DFT results

* ScTi3N4 (Cmmm): r2SCAN meta-GGA electric field gradient V_zz at Sc 0.16 ×10²¹ V/m², asymmetry parameter of the electric field gradient at Sc 0.61, unsigned quadrupole coupling constant (QCC) of Sc 0.872 MHz, highest nuclear quadrupole resonance frequency of scandium 0.179 MHz
* Fr2TaBr6 (Fm-3m): r²SCAN+rVV10 electric field gradient V_zz at Fr -2.85 ×10²¹ V/m², asymmetry parameter of the electric field gradient at Fr 0.00, electric field gradient V_zz at Ta -26.8 ×10²¹ V/m², asymmetry parameter of the electric field gradient at Ta 0.00, unsigned quadrupole coupling constant (QCC) of Ta 2055 MHz, highest nuclear quadrupole resonance frequency of tantalum 440 MHz
* C22H20N6NiS4 (P-1): r²SCAN+rVV10 electric field gradient V_zz at Ni -15.6 ×10²¹ V/m², asymmetry parameter of the electric field gradient at Ni 0.61, unsigned quadrupole coupling constant (QCC) of Ni 61.1 MHz, highest nuclear quadrupole resonance frequency of nickel 32.4 MHz
* Y5Cr2C7 (Cmmm): r2SCAN meta-GGA electric field gradient V_zz at Cr -5.39 ×10²¹ V/m², asymmetry parameter of the electric field gradient at Cr 0.25, unsigned quadrupole coupling constant (QCC) of Cr 19.5 MHz, highest nuclear quadrupole resonance frequency of chromium 9.87 MHz
* KZnBr3·2H2O (P21/c): r2SCAN meta-GGA electric field gradient V_zz at K -0.86 ×10²¹ V/m², asymmetry parameter of the electric field gradient at K 0.93, unsigned quadrupole coupling constant (QCC) of K 1.26 MHz, highest nuclear quadrupole resonance frequency of potassium 0.714 MHz, electric field gradient V_zz at Zn 1.56 ×10²¹ V/m², asymmetry parameter of the electric field gradient at Zn 1
* LaFeGe (P4/nmm): r2SCAN meta-GGA electric field gradient V_zz at La 4.39 ×10²¹ V/m², asymmetry parameter of the electric field gradient at La 0.39, unsigned quadrupole coupling constant (QCC) of La 21.9 MHz, highest nuclear quadrupole resonance frequency of lanthanum 4.61 MHz, electric field gradient V_zz at Fe 1.05 ×10²¹ V/m², asymmetry parameter of the electric field gradient at Fe 0.08
* SrGaS3 (P-1): r2SCAN meta-GGA electric field gradient V_zz at Sr 3.76 ×10²¹ V/m², asymmetry parameter of the electric field gradient at Sr 0.56, unsigned quadrupole coupling constant (QCC) of Sr 27.7 MHz, highest nuclear quadrupole resonance frequency of strontium 4.50 MHz, electric field gradient V_zz at Ga -6.87 ×10²¹ V/m², asymmetry parameter of the electric field gradient at Ga 0.68
* ZrMn4Si2 (P42/mnm): r2SCAN meta-GGA electric field gradient V_zz at Zr -2.92 ×10²¹ V/m², asymmetry parameter of the electric field gradient at Zr 0.17, unsigned quadrupole coupling constant (QCC) of Zr 12.4 MHz, highest nuclear quadrupole resonance frequency of zirconium 3.71 MHz, electric field gradient V_zz at Mn -2.88 ×10²¹ V/m², asymmetry parameter of the electric field gradient at Mn 0.20
* RbOsCl2F6 (Pmmn): r²SCAN+rVV10 electric field gradient V_zz at Rb -4.47 ×10²¹ V/m², asymmetry parameter of the electric field gradient at Rb 0.08, unsigned quadrupole coupling constant (QCC) of Rb 14.4 MHz, highest nuclear quadrupole resonance frequency of rubidium 7.23 MHz, electric field gradient V_zz at Cl 55.8 ×10²¹ V/m², asymmetry parameter of the electric field gradient at Cl 0.02
* Y2Cu (C2/m): r2SCAN meta-GGA electric field gradient V_zz at Cu -4.68 ×10²¹ V/m², asymmetry parameter of the electric field gradient at Cu 0.41, unsigned quadrupole coupling constant (QCC) of Cu 24.9 MHz, highest nuclear quadrupole resonance frequency of copper 12.8 MHz
* LaAuAl (P-6m2): r2SCAN meta-GGA electric field gradient V_zz at Al 2.77 ×10²¹ V/m², asymmetry parameter of the electric field gradient at Al 0.00, unsigned quadrupole coupling constant (QCC) of Al 9.80 MHz, highest nuclear quadrupole resonance frequency of aluminum 2.94 MHz
* EuYb2SbBr3 (P4/mmm): r²SCAN+rVV10 electric field gradient V_zz at Eu -16.8 ×10²¹ V/m², asymmetry parameter of the electric field gradient at Eu 0.00, unsigned quadrupole coupling constant (QCC) of Eu 366 MHz, highest nuclear quadrupole resonance frequency of europium 110 MHz, electric field gradient V_zz at Sb -4.09 ×10²¹ V/m², asymmetry parameter of the electric field gradient at Sb 0.00
* ZrZnAl2 (P4/mmm): r2SCAN meta-GGA electric field gradient V_zz at Zr 0.89 ×10²¹ V/m², asymmetry parameter of the electric field gradient at Zr 0.00, unsigned quadrupole coupling constant (QCC) of Zr 3.78 MHz, highest nuclear quadrupole resonance frequency of zirconium 1.13 MHz, electric field gradient V_zz at Zn 4.72 ×10²¹ V/m², asymmetry parameter of the electric field gradient at Zn 0.00
* thallium(I) hydroxide (TlOH) (P21): r²SCAN+rVV10 electric field gradient V_zz at Tl -18.8 ×10²¹ V/m², asymmetry parameter of the electric field gradient at Tl 0.29, electric field gradient V_zz at O 11.3 ×10²¹ V/m², asymmetry parameter of the electric field gradient at O 0.25, unsigned quadrupole coupling constant (QCC) of O 6.97 MHz, highest nuclear quadrupole resonance frequency of oxygen 2.06 MHz
* RbLuSe2 (R-3m): r²SCAN+rVV10 electric field gradient V_zz at Rb -6.24 ×10²¹ V/m², asymmetry parameter of the electric field gradient at Rb 0.00, unsigned quadrupole coupling constant (QCC) of Rb 20.1 MHz, highest nuclear quadrupole resonance frequency of rubidium 10.1 MHz, electric field gradient V_zz at Lu 2.44 ×10²¹ V/m², asymmetry parameter of the electric field gradient at Lu 0.00
* CuMg2(PO4)2 (P-1): r²SCAN+U electric field gradient V_zz at Cu -11.2 ×10²¹ V/m², asymmetry parameter of the electric field gradient at Cu 0.03, unsigned quadrupole coupling constant (QCC) of Cu 59.6 MHz, highest nuclear quadrupole resonance frequency of copper 29.8 MHz, electric field gradient V_zz at Mg 1.13 ×10²¹ V/m², asymmetry parameter of the electric field gradient at Mg 0.25